Ag5Mn2Sb (I4mm)
functional: DFT-PBEsol
N(E) within ~0.2 eV of EF: 0.560 states/eV per atom
largest single-site spin moment (m_max): 3.921 μB

Fe2Co2Al3Si (P4/mmm), +1% uniaxial strain along [001]
functional: DFT-r2SCAN
N(E) within ~0.2 eV of EF: 0.615 states/eV per atom
spin polarization around the Fermi energy: -44.15 %
largest single-site spin moment (m_max): 0.473 μB

BaIrRh₂In₄ (No. 166), +4.5% biaxial strain in the (11-20) plane, other dimensions held
functional: DFT-HSE06
N(E) within ~0.2 eV of EF: 0.460 states/eV per atom
energy difference ΔE with respect to the unstrained lattice: 40.25 meV atom⁻¹
average in-plane stress (tensile positive): 5.558 GPa

T′-lanthanum cuprate (No. 139), +1.8% shear strain between [001] and [110]
functional: DFT-PBEsol
N(E) within ~0.2 eV of EF: 0.143 states/eV per atom
energy difference ΔE with respect to the unstrained lattice: 0.672 meV atom⁻¹
shear stress τ: 0.854 GPa

AgInSn (No. 12), +2% uniaxial strain along [001], other dimensions held
functional: DFT-PBEsol
N(E) within ~0.2 eV of EF: 0.457 states/eV per atom

Mn3AlB4 (Pmmm), +2% biaxial strain in the (001) plane, other dimensions held
functional: DFT-PBEsol
N(E) within ~0.2 eV of EF: 0.512 states/eV per atom
spin polarization around the Fermi energy: 27.90 %
largest single-site spin moment (m_max): 1.686 μB
magnetocrystalline anisotropy energy (positive for an easy axis): 0.017 meV atom⁻¹
magnetocrystalline anisotropy constant K (K > 0 for an easy axis): 0.313 MJ/m³
M_orb for the most magnetic atomic species: -0.005 μB

1T-titanium diselenide, +1.5% uniaxial strain along [1-100], other dimensions held
functional: vdW-DF3-opt1
N(E) within ~0.2 eV of EF: 0.310 states/eV per atom
mean carrier speed at the Fermi energy: 3.249 10⁵ m/s

V₄ZnC₂As (No. 187), +0.75% uniaxial strain along [11-20]
functional: HSE12s
N(E) within ~0.2 eV of EF: 0.403 states/eV per atom
energy difference ΔE with respect to the unstrained lattice: 0.714 meV atom⁻¹
uniaxial stress σ (positive in tension): 2.468 GPa

Fe2CoPt2Ni3 (Pmmm), -2.25% uniaxial strain along [100]
functional: DFT-r2SCAN
N(E) within ~0.2 eV of EF: 0.424 states/eV per atom
spin polarization around the Fermi energy: -30.04 %
largest single-site spin moment (m_max): 3.209 μB

PtAgCuAl₅ (No. 156)
functional: DFT-r2SCAN
N(E) within ~0.2 eV of EF: 0.234 states/eV per atom

Fe₂Pd (No. 164)
functional: DFT-r2SCAN
N(E) within ~0.2 eV of EF: 0.859 states/eV per atom
spin polarization around the Fermi energy: -68.38 %
largest single-site spin moment (m_max): 3.249 μB

LaAuZn₂Si (No. 44), -2.4% uniaxial strain along [100]
functional: DFT-PBEsol
N(E) within ~0.2 eV of EF: 0.349 states/eV per atom
energy difference ΔE with respect to the unstrained lattice: 3.124 meV atom⁻¹
uniaxial stress σ (positive in tension): -2.402 GPa

MgTa2Pt4Zn (R-3m), on the lattice of MgHf2Pt4Zn
functional: r2SCAN+SOC
remark: doubtful: a control may not isolate what it is meant to, or may not be quite as described
N(E) within ~0.2 eV of EF: 0.538 states/eV per atom

Pt₇Ag (No. 225)
functional: DFT-PBEsol
N(E) within ~0.2 eV of EF: 1.313 states/eV per atom
GH: 82.16 GPa
Hill-averaged Young's modulus: 223.4 GPa
elastic stiffness constant C11: 347.0 GPa
elastic stiffness constant C12: 225.3 GPa
elastic stiffness constant C44: 100.5 GPa

Pd8Ge (I4/mmm)
functional: HSE12
N(E) within ~0.2 eV of EF: 0.606 states/eV per atom

Zn4N (Pm-3m)
functional: DFT-PBEsol
N(E) within ~0.2 eV of EF: 0.329 states/eV per atom

MnPtNiSn (F-43m), at 4 GPa
functional: DFT-PBEsol
N(E) within ~0.2 eV of EF: 0.588 states/eV per atom
mean carrier speed at the Fermi energy: 5.018 10⁵ m/s
spin polarization around the Fermi energy: -26.18 %
largest single-site spin moment (m_max): 3.620 μB

Ga₄SbBi₃ (No. 160)
functional: DFT-PBEsol
N(E) within ~0.2 eV of EF: 0.081 states/eV per atom

NbWCoCu (No. 25)
functional: WC
N(E) within ~0.2 eV of EF: 0.741 states/eV per atom
mean carrier speed at the Fermi energy: 3.433 10⁵ m/s

Nb₄Cu₃ (No. 139)
functional: DFT-PBEsol
N(E) within ~0.2 eV of EF: 0.909 states/eV per atom

hexagonal Sb₂Te (No. 164), +3% uniaxial strain along [11-20]
functional: OFR2
N(E) within ~0.2 eV of EF: 0.075 states/eV per atom

EuAg₂Ga₂ (No. 139)
functional: WC
N(E) within ~0.2 eV of EF: 1.167 states/eV per atom
spin polarization around the Fermi energy: 51.25 %
largest single-site spin moment (m_max): 6.676 μB

Re₂GaC (No. 194), at 2.5 GPa
functional: DFT-r2SCAN
N(E) within ~0.2 eV of EF: 0.756 states/eV per atom

GdPd₃B (No. 221)
functional: EV93
N(E) within ~0.2 eV of EF: 0.677 states/eV per atom
spin polarization around the Fermi energy: -3.06 %